## Si-I, In–C complex (In_Si–C_i), charge 0, spin 1/2, about Cs symmetry, nucleus: Si with 4 Si at 2.33 to 2.36 Å, 3.16 Å from the atom with the most spin, mean of 2 alike
DD-PBE0 on HSE06 geometries results
remark: sensitive to the k-mesh; rough, as it's sensitive to the k-mesh; the isotropic part lacks core polarization
isotropic ²⁹Si hyperfine coupling a: -29.7 MHz
axial ²⁹Si hyperfine coupling b (A∥ = a + 2b): -4.79 MHz

## β-Si3N4, Si–vacancy complex (SiN–VN), charge +1, spin 1/2, on the N site with 3 Si at a mean 1.73 Å and the N site with 3 Si at a mean 1.74 Å, about C1 symmetry, nucleus: Si with 1 N at 1.94 Å and 3 Si at 2.17 to 2.22 Å, part of the defect, 3.6 Å from the atom with the most spin
DD-PBE0 on HSE06 geometries results
remark: the isotropic part lacks core polarization
isotropic ²⁹Si hyperfine coupling a: 11.2 MHz
axial ²⁹Si hyperfine coupling b (A∥ = a + 2b): 0.99 MHz

## 4H-SiC, B–O complex (B_C–O_i), 4H polytype, charge +2, spin 1/2, on the quasi-cubic site of C, about Cs symmetry, nucleus: Si with 4 C at 1.85 to 1.89 Å, 4.46 Å from the atom with the most spin, mean of 2 alike
r2SCAN on HSE06 geometries results
remark: the isotropic part lacks core polarization
isotropic ²⁹Si hyperfine coupling a: -5.68 MHz
axial ²⁹Si hyperfine coupling b (A∥ = a + 2b): -2.23 MHz